Calculated properties

crystal  method  undoped conductivity over relaxation time (900 K) [×10¹⁸ per Ω m s]
hexagonal GaP  r²SCAN + spin-orbit coupling  0.00040